We ran r²SCAN+D3(BJ) on SnPtS3Te in P3m1 (remark: without LO-TO splitting) and found that its ω_max(Γ) is 335 cm⁻¹.
Experiment gives unstrained Ga2O3 (β) a band gap of 4.6 eV (bulk sample, REELS). When Ga2O3 in R3m (-0.5% biaxial strain in the (0001) plane) is calculated with B1WC, the theoretical energy gap is 3.51 eV.
When LaPt2Zn3 in P6/mmm is calculated with DFT (PBEsol), the ρλ perpendicular to the c-axis is 18.04 10⁻¹⁶ Ω m², the product of resistivity and electron mean free path along the c direction is 6.043 10⁻¹⁶ Ω m², the Poisson's ratio (Hill) is 0.336, the longitudinal sound speed in the polycrystalline material is 4.101 km s⁻¹, the shear sound speed (polycrystalline) is 2.040 km s⁻¹ and the Debye temperature (elastic) is 261.6 K.
We ran HSE06 hybrid DFT on Ba3Sr3P3ICl2 in Cm (-1.2% biaxial strain in the (001) plane) and found that its lattice parameter a is 7.829 Å, its lattice parameter b is 13.56 Å, its cell length c is 8.158 Å, its density is 3.907 g/cm³, its average nearest-neighbor distance is 3.097 Å and its minimum first-shell distance around Cl is 3.320 Å.